formula & symmetry & case & functional & remark & result \\
\hline
C38-type MnAlGe & - & neutral Mn$_{Al}$ center, 24-atom cell, from the pure elements & DFT-r2SCAN & doubtful: it includes the strain energy of another functional's geometry & formation enthalpy 0.51 eV \\
ordered Hf$_{0.6}$Ti$_{0.4}$N & R$\bar{3}$m, no. 166 & neutral V$_{Hf}$ center (site 1 of 2), 40-atom cell & DFT-PBE & - & DOS near E$_F$ (about ±0.4 eV) 0.346 states/eV per atom \\
LiAlH4 & Cmm2 & neutral Al vacancy, under +0.75% of biaxial strain in the (110) plane, 48-atom cell, from the pure elements & DFT-PBEsol & - & formation enthalpy 6.33 eV \\
ordered AlP$_{0.5}$As$_{0.25}$Sb$_{0.25}$ & R3m, no. 160 & neutral P$_{Al}$ center (next to 1 As and 3 Sb), 32-atom cell & DFT-r2SCAN & - & calculated gap between the highest occupied and lowest unoccupied levels 0.128 eV \\